Calculated properties

anatase titanium dioxide, Ni-on-Ti substitution (NiTi), charge -1, spin 1/2, about D2d symmetry, nucleus: Ni with 6 O at 1.85 to 1.99 Å, part of the defect and with the most spin / PBEsol on HSE06 geometries (remark: not checked against measurements) / quadrupole coupling eQVzz/h of ⁶¹Ni: 25.6 MHz
alpha-alumina (space group R-3c), Ni interstitial defect (Ni(i)), charge +3, spin 1/2, about Ci symmetry, nucleus: Ni with 6 O at 1.85 to 1.98 Å and 2 Al at 2.27 to 2.28 Å, part of the defect and with the most spin / PBEsol on HSE06 geometries (remark: not checked against measurements) / quadrupole coupling eQVzz/h of ⁶¹Ni: -44.3 MHz